DFT results

monostrontium ruthenate (space group P6_3mc, No. 186) (under 5 GPa pressure) was studied in HSE06, where its theoretical energy band gap equals 0.00 eV. In experiments on SrRuO3 (Pnma) at ambient pressure, the band gap is 0 eV (a metal, no gap).
Within LDA, Sr3Fe3Si2NbO14 (space group P321, No. 150) (ferromagnetic alignment) (remark: doubtful: the cell isn't fully relaxed) is found to have a V/N of 12.8 Å³/atom.